NH2 at the CH3-terminated Si(111) surface, one CH3 per topmost Si, adsorbed without dissociation, 0.87/nm² | r2SCAN+rVV10 (remark: at best metastable, as a reacted form is lower in r2SCAN+rVV10; a bond of the surface opens) | adsorption-induced deformation energy of the surface 2.91 eV | energy cost of distorting the adsorbate from its free geometry to its adsorbed geometry 0.06 eV | interaction energy of adsorbate and substrate frozen in their adsorbed geometries -3.27 eV | E_ads,nl (nonlocal dispersion part of the adsorption energy) -0.16 eV | ΔZPE of adsorption 0.20 eV | ω_max of the adsorbate (harmonic) 3679 cm⁻¹
atomic S adsorbed on α-quartz SiO2(0001) with 9.7 geminal silanols per nm², coverage 0.70 per nm² | r2SCAN+rVV10 (remark: at best metastable, as a reacted form is lower in r2SCAN+rVV10) | adsorption-induced deformation energy of the surface 0.71 eV | interaction energy of adsorbate and substrate frozen in their adsorbed geometries -1.22 eV | E_ads,nl (nonlocal dispersion part of the adsorption energy) -0.13 eV | ΔZPE of adsorption 0.04 eV | ω_max of the adsorbate (harmonic) 699 cm⁻¹
bis(N,N'-diisopropylacetamidinato)iron adsorbed on hydroxylated α-Al2O3(0001), with 15.3 bridging OH per nm², coverage 0.73 per nm², intact | r2SCAN+rVV10 | adsorption-induced deformation energy of the surface 0.03 eV | energy cost of distorting the adsorbate from its free geometry to its adsorbed geometry 0.09 eV | interaction energy of adsorbate and substrate frozen in their adsorbed geometries -1.33 eV | E_ads,nl (nonlocal dispersion part of the adsorption energy) -0.88 eV
atomic S adsorbed on hydroxylated monoclinic HfO2(-111), with 2.3 terminal OH and 2.3 bridging OH per nm², coverage 0.76 per nm² | r2SCAN+rVV10 (remark: a bond of the surface opens) | adsorption-induced deformation energy of the surface 1.10 eV | interaction energy of adsorbate and substrate frozen in their adsorbed geometries -3.36 eV | E_ads,nl (nonlocal dispersion part of the adsorption energy) -0.18 eV | ΔZPE of adsorption 0.05 eV | ω_max of the adsorbate (harmonic) 749 cm⁻¹